First-principles data

DFT (PBEsol) run on MoN in P63/mmc, hexagonal, substitutional Ti on the Mo site (site 1 of 2), 1 in 16 finished: ΔE_sub = -3.2 eV
DFT (PBE) run on Hf2MgCaP4 in P4/mmm, tetragonal, substitutional Au on the Mg site, 1 in 8 (remark: doubtful) finished: ΔE_sub = 1.8 eV
DFT (PBE) run on InScN2 in P4/mmm, tetragonal, substitutional Cd on the In site, 1 in 8 (remark: doubtful: it includes the strain energy of another functional's geometry) finished: ΔE_sub = 1.2 eV
DFT (PBE) run on Au2CdHfSn2 in R3m, Sb substituting for Sn (10-fold site), 1 in 8 finished: ΔE_sub = 0.4 eV
PBEsol+D3(BJ) run on Al2AsSb in P-4m2, tetragonal, substitutional Sn on the As site, 1 in 8 (remark: doubtful: it includes the strain energy of another functional's geometry) finished: ΔE_sub = 1.6 eV
rVV10 run on As2S3 in C2/m, monoclinic, substitutional Se on the As site (6-fold site), 1 in 12 (remark: doubtful) finished: ΔE_sub = 1.6 eV
PBE+D3(BJ) run on WMoO2S2 in P-6m2, Sb substituting for Mo, under -1% of biaxial strain in the (0001) plane (on the ordered crystal's own axes), 1 in 4 finished: ΔE_sub = 4.9 eV
DFT (PBE) run on baddeleyite-type TiO2, substitutional Zr on the Ti site, 1 in 8 (remark: doubtful: it includes the strain energy of another functional's geometry) finished: ΔE_sub = -1.2 eV
DFT-LDA run on IrLaSi3 in I4mm, tetragonal, substitutional Pt on the Ir site, 1 in 5 (remark: doubtful: it includes the strain energy of another functional's geometry) finished: ΔE_sub = 0.0 eV
PET-OMat-S (machine-learned potential) run on IrPt3Si4 in Pm, Ni substituting for Ir, 1 in 4 finished: ΔE_sub = 0.7 eV
DFT (PBE) run on Nb3TaO8 in Cmmm, orthorhombic, substitutional Cl on the O site (site 2 of 3), 1 in 16 finished: ΔE_sub = 2.7 eV
DFT (PBE) run on SrPd2Ge2 in I4/mmm, Y substituting for Sr, 1 in 5 finished: ΔE_sub = -0.3 eV